Computed values

CeCoP (P6_3/mmc, #194); r2SCAN meta-GGA; bulk modulus K: 97 GPa